Computed values

| compound | space group | case | theory | result | observed |
|---|---|---|---|---|---|
| cubic perovskite KNbO3 | - | -0.8% uniaxial strain along [111] | GGA-PBE | cell parameter a 4.014 Å; theoretical density 4.622 g/cm^3; average distance from each atom to its closest neighbor 2.171 Å; shortest O–X distance (X in the first shell) 2.007 Å; distance from oxygen to the furthest atom in its first coordination sphere 2.007 Å; average transverse strain 0.220 % | unstrained KNbO3 (E2_1 (perovskite type), Pm-3m): a = 4.02 Å (listed as cubic, diffraction); unstrained KNbO3 (cubic perovskite, Pm-3m): density = 4.634 g/cm³ (calculated from crystal structure) |
| Na2HCl | R-3m, rhombohedral | +0.5% biaxial strain in the (10-10) plane | GGA-PBE | cell parameter a 3.769 Å; c-axis length 18.60 Å; theoretical density 1.787 g/cm^3; average distance from each atom to its closest neighbor 2.614 Å; shortest Na–X distance (X in the first shell) 2.560 Å; distance from sodium to the furthest atom in its first coordination sphere 2.781 Å | - |